Calculated properties

r²SCAN+rVV10 predicts that a single Ru_ad on TiN(111) + 1 ML O (adlayer at the next N lattice positions) (unreacted adsorbed state) (remark: this method missed its lab check; an idealized termination) has an adatom binding energy Eb, free-atom reference (positive = bound) of 2.89 eV.
HSE06+D3(BJ)//r²SCAN+rVV10 gives an isolated Mg adatom on H-covered Si(111) (H bound 1:1 to the top-layer Si atoms) (unreacted adsorbed state) (remark: the same calculation in r2SCAN+rVV10 missed its lab check) an adatom binding energy Eb, free-atom reference (positive = bound) of 0.30 eV.